{"compound": "monoclinic potassium orthosilicate (K4SiO4)", "space_group": "P2_1/c", "method": "HSE06", "calculated minimum direct band gap [eV]": 4.70, "calculated SOC-corrected band gap [eV]": 4.65}
{"compound": "monoclinic Sc2Tl3SbS6", "space_group": "C2/m", "method": "r²SCAN shifted to the HSE06 gap", "calculated excess of the optical onset over the energy gap [eV]": 0.43, "direct absorption edge (α = 10 μm⁻¹) [eV]": 2.12, "linear absorption coefficient (direct transitions, 589 nm) [per μm]": 9.5, "ideal solar cell efficiency for a 0.5 μm thick absorber with direct absorption only [%]": 20.4}
{"compound": "orthorhombic SnIn5Y6", "space_group": "Immm", "method": "r²SCAN", "d_NN(Y–In) [Å]": 3.22, "d_NN(Y–Sn) [Å]": 3.23}
{"compound": "6H-rubidium nickel fluoride", "method": "r²SCAN+U", "calculated bandgap energy [eV]": 5.04}
{"compound": "orthorhombic SnIn3Mg2", "space_group": "Fmmm", "method": "r²SCAN", "average Bader charge of Mg [e]": 1.45, "average Bader charge of In [e]": -0.60, "average Bader charge of Sn [e]": -1.10}
{"compound": "orthorhombic Ga9Fe2Y3", "space_group": "Immm", "method": "r²SCAN", "net spin moment [μB/atom]": 0.00}
{"compound": "monoclinic Cu2PuO10P2", "space_group": "C2/m", "method": "r²SCAN", "rigidity modulus [GPa]": 34.2, "E-modulus [GPa]": 89.5, "Poisson's ratio ν": 0.31, "density [g cm⁻³]": 5.02, "B [GPa]": 62.5, "A_U": 3.3}
{"compound": "monoclinic Cu7Rh3La2", "space_group": "P2/m", "method": "r²SCAN", "cell volume per atom [Å3/atom]": 15.8}
{"compound": "tetragonal Ni2AgKF6", "space_group": "P4/mmm", "method": "r²SCAN+U", "ab-plane effective electron mass [m₀]": 0.58, "c-axis electron effective mass [m₀]": 0.88}
{"compound": "rhombohedral TiCr3Li3O8", "space_group": "R-3m", "method": "r²SCAN+U", "hole effective mass in the ab plane [m₀]": 3.2, "effective hole mass along the crystallographic c axis [m₀]": 4.5}
{"compound": "hexagonal Zn3MnSc2", "space_group": "P6_3/mmc", "method": "r²SCAN", "average Bader volume per Sc atom [Å3]": 12.6, "average Bader volume per Mn atom [Å3]": 18.3, "average Bader volume per Zn atom [Å3]": 19.2}
{"compound": "orthorhombic FrClF4", "space_group": "Immm", "method": "r²SCAN shifted to the HSE06 gap", "n_∞": 1.67, "clamped-ion dielectric permittivity ε(∞)": 2.78, "optical constant n at 589 nm": 1.69, "Δn(λ → ∞)": 0.342, "double refraction for 589 nm light": 0.371, "V-number": 36}
{"compound": "monoclinic Pt3Cu2O8", "space_group": "C2/m", "method": "r²SCAN+U", "net spin moment [μB/atom]": 0.00}
{"compound": "Ca3AgIn3Sn2", "space_group": "P-62m", "method": "r²SCAN", "CIELAB lightness L*": 82, "redness (a*)": 2, "CIELAB b*": 5, "C*_ab": 6}
{"compound": "rhombohedral Fe2LiCs5F12", "space_group": "R-3m", "method": "r²SCAN+U", "conduction-band density-of-states effective mass [m₀]": 42, "effective density of states in the conduction band at 300 K [cm^-3]": 6.9e+21, "energy offset of the next same-spin conduction band [eV]": 0.00, "density-of-states mass m_d* for holes [m₀]": 43, "effective density of states in the valence band at 300 K [cm^-3]": 7.1e+21, "energy separation to the next valence band of the same spin [eV]": 0.00}
{"compound": "Na4TbY3Te8", "space_group": "R-3m", "method": "r²SCAN+rVV10", "ab-plane effective electron mass [m₀]": 0.41, "c-axis electron effective mass [m₀]": 0.64}